Calculated properties

According to AM05, CaLaPdZn$_{2}$ (Imm2, no. 44) (biaxially strained by +1.2% in the (100) plane) has an average DOS within approximately ±0.2 eV of the Fermi level of 0.707 states/eV per atom.